r²SCAN on HSE06 geometries gives a substitutional Ni atom in Si-I (charge +1, spin 1/2, about C3v symmetry, nucleus: Ni with 4 Si at 2.28 to 2.29 Å, part of the defect and with the most spin) (remark: sensitive to the k-mesh) a net spin on the atom (in its Voronoi cell) of 0.305 electrons.
HSE06 predicts that Co on Si's site in 4H-SiC [P63mc] (4H polytype, charge 0, spin 1/2, on the hexagonal site of Si, about Cs symmetry, nucleus: Si with 4 C at 1.88 to 1.89 Å, 3.12 Å from the atom with the most spin, mean of 3 alike) (remark: may be spin-contaminated) has a net spin on the atom (in its Voronoi cell) of 0.013 electrons, a net s spin on the atom (in its PAW sphere) of 0.003 electrons and a net p spin on the atom (in its PAW sphere) of 0.006 electrons.
HSE06 predicts that Ir incorporated on the Si sublattice in α-quartz SiO2 [P3_221, No. 154] (charge -3, spin 1, about C1 symmetry, nucleus: Si with 4 O at 1.56 to 1.65 Å, 3.36 Å from the atom with the most spin) (remark: the ground state is unsure) has a net spin on the atom (in its Voronoi cell) of 0.011 electrons, a net s spin on the atom (in its PAW sphere) of 0.001 electrons, a net p spin on the atom (in its PAW sphere) of 0.004 electrons and a net d spin on the atom (in its PAW sphere) of 0.004 electrons.
PBEsol on HSE06 geometries gives interstitial Ta in m-HfO2 (charge -2, spin 1/2, about C1 symmetry, nucleus: Hf with 7 O at 2.09 to 2.26 Å, 2.86 Å from the atom with the most spin) (remark: this charge is never the stable one) a net spin on the atom (in its Voronoi cell) of 0.071 electrons.
PBEsol on HSE06 geometries gives C on Si's site in beta-Si3N4 [P63/m] (charge -1, spin 1/2, about C1 symmetry, nucleus: Si with 4 N at 1.72 to 1.75 Å, 2.72 Å from the atom with the most spin) (remark: this charge is never the stable one) a net spin on the atom (in its Voronoi cell) of 0.014 electrons.